Q: What does rev-vdW-DF2 give for Si adatom on the Rh(111) surface with an initial SiCl areal density of 7.0 nm⁻² (surface cell area 1.01 nm²)?
A: The d(Si_ads–Rh_surf), shortest is 2.31 Å.

Q: What does rev-vdW-DF2 give for adsorbed SiHCH$_3$ on the Si-terminated (011) surface of MnP-type RhSi (axis convention b < a < c)?
A: The d(Si_ads–Rh_surf), shortest is 2.38 Å, the C-H bond length of the adsorbed species is 1.10 Å, the C-Si bond length of the adsorbed species is 1.88 Å and the Si-H bond length of the adsorbed species is 1.51 Å.